When Fe3Mn2Sn3 [Pmmm, No. 47] is calculated with MACE-MPA-0 (machine-learned potential) (remark: without LO-TO splitting), the highest Γ-point phonon frequency is 220 cm⁻¹.
When ordered Pd5Al0.5Ga0.5As [I4/mmm, No. 139] is calculated with DFT-PBEsol (remark: without LO-TO splitting), the highest Γ-point phonon frequency is 277 cm⁻¹.